Computed values

Formula & Symmetry & Theory & Result & expt. \\
\hline
Tl₂HfS₃ & P2₁/m, monoclinic & DFT-HSE06 & theoretical least direct gap 1.69 eV & - \\
Ca₂MgAs₂ & Cmc2₁, orthorhombic & DFT-HSE06 & theoretical least direct gap 2.16 eV & - \\
TlCuGa2O4 & C2 & HSE06+D3 & theoretical least direct gap 3.00 eV; density 6.94 g/cm³ & - \\
LiMgIrH₆ & F4̄3m, cubic & DFT-HSE06 & theoretical least direct gap 5.27 eV & - \\
K3AsSe3 & P213 & DFT-HSE06 & theoretical least direct gap 3.02 eV & - \\
ScAlCO & R3̄m, rhombohedral & DFT-HSE06 & theoretical least direct gap 2.45 eV; density 3.59 g/cm³; energy above competing phases 12 meV/atom & - \\
ReO₃F & Cmc2₁, orthorhombic & DFT-HSE06 & theoretical least direct gap 3.66 eV & - \\
YMgI₅ & I4/m, tetragonal & DFT-HSE06 & theoretical least direct gap 3.53 eV & - \\
BiCdO₂Br & Amm2, orthorhombic & HSE06+D3 & theoretical least direct gap 3.47 eV; density 7.44 g/cm³; energy above competing phases 16 meV/atom & - \\
PbI₂ & P4/nmm, tetragonal & DFT-HSE06 & theoretical least direct gap 2.43 eV & PbI2 (P-3m1): band gap 2.52 eV (bulk crystal) \\
Zn3PI3 & Pm & DFT-HSE06 & theoretical least direct gap 3.07 eV & - \\
Mg₂ZnO₃ & I4/mmm, tetragonal & DFT-HSE06 & theoretical least direct gap 5.20 eV & - \\
SrBeO₂ & I4̄2d, tetragonal & DFT-HSE06 & theoretical least direct gap 6.55 eV & - \\
BiCl3 & Pnma & DFT-HSE06 & theoretical least direct gap 4.46 eV & - \\
K₃VMo₃O₁₃·2H₂O & C2/m, monoclinic & DFT-HSE06 & theoretical least direct gap 4.46 eV & - \\
Ba2ZnF6 & I4/mmm & DFT-r2SCAN & theoretical least direct gap 6.77 eV & - \\